At the HSE level, CdMoN2 [P63mc] (-1.5% uniaxial strain along [0001], other dimensions held) shows a density of states within about 0.2 eV of the Fermi energy of 0.081 states/eV per atom. According to PET-OMat-S (machine-learned potential), Cd3Be2S5 [Imm2] (remark: without LO-TO splitting) has a highest Γ-point phonon frequency of 537 cm^-1. According to r²SCAN, Ir4PdNi [Amm2] has a calculated band gap of 0.00 eV. At the GGA-PBEsol level, CuS₂Sc₅Se₆ [R3m] (-0.5% isotropic strain within the (0001) plane) shows an E_strain of 0.401 meV atom⁻¹ and a mean in-plane stress (negative in compression) of -0.497 GPa. At the r²SCAN level, BiTaO4 [I41/amd] shows a strong optical absorption onset E_onset at 10 μm⁻¹ of 4.590 eV, a reflectance at 589 nm of 14.88 %, a real refractive index (589 nm) of 2.256, an Im(ñ) at 589 nm of 0.000, a real refractive index (193 nm) of 2.641 and an Im(ñ) at 193 nm of 1.512. According to GGA-PBEsol, the Ca-Au-Bi compound CaAuBi [P4/nmm] has an elastic stiffness coefficient c33 of 81.54 GPa, an elastic stiffness coefficient c44 of 6.69 GPa, a Poisson's ratio ν_H in the Hill approximation of 0.378, a longitudinal wave velocity of the polycrystalline aggregate of 2.474 km s⁻¹, a speed of sound (shear waves, polycrystal) of 1.097 km s⁻¹ and a Debye temperature Θ_D from the average sound velocity of 123.7 K. According to PET-OMAD-S (machine-learned potential), the barium indium oxide Ba₃In₂O₆ [I4/mmm] (under uniaxial strain of -0.75% in the [100] direction) has an E_strain of 0.191 meV atom⁻¹ and a stress along the uniaxial loading direction (positive for tension) of -0.487 GPa. According to GGA-PBEsol, PoY [P6₃/mmc] (remark: doubtful) has an average electron speed at the Fermi level of 3.990 10⁵ m/s. At the DFT-LDA level, the rubidium copper aluminum fluoride RbCuAlF₆ [P312] (remark: doubtful: the average over energy may be far from the value at the Fermi level itself, and can even change the other way) shows a density of states within about 0.2 eV of the Fermi energy of 0.580 states/eV per atom. At the GGA-PBEsol level, a two-dimensional structure of BiGeSbTe₄ (isotropic in-plane strain of +2.4%) (remark: doubtful) shows an electron affinity of 5.17 eV. According to rMS-RPBEl, CrHfPt6 [P4/mmm] has a net spin moment of 0.39 Bohr magnetons per atom. According to HSE, the potassium thallium gold iodide KTlAu₂I₄ [I222] (ε_biax = -3.6% in the (010) plane, all other strains zero) has a mean distance to the closest neighbouring atom of 2.816 angstrom, a minimum first-shell distance around Tl of 3.498 angstrom and a longest Tl bond length in the first coordination shell of 4.409 angstrom. At the r²SCAN level, the Ru-Pt-Ni compound Ru₆PtNi₂ [P3̄m1] (pressure: 1.5 GPa) shows an a-axis length of 2.662 angstrom, a unit cell dimension c of 19.29 angstrom, a ρ of 12.89 g/cm^3, a mean distance to the closest neighbouring atom of 2.594 angstrom, a minimum first-shell distance around Ru of 2.579 angstrom and a longest Ru bond length in the first coordination shell of 2.795 angstrom. According to GGA-PBEsol, the tin germanide SnGe [P2₁] has a Debye temperature Θ_D from the average sound velocity of 238.0 K. At the vdW-DF2 level, Cu₂HgSe₄Si [I4̄2m] (remark: without LO-TO splitting) shows a highest Γ-point phonon frequency of 342 cm^-1. According to PET-OMat-S (machine-learned potential), the V-Cr-Fe-Pt compound VCrFe₄Pt₁₈ [I4/mmm] (-0.8% isotropic strain within the (001) plane) (remark: not the ground state) has an average volume per atom of 14.8 Å3/atom.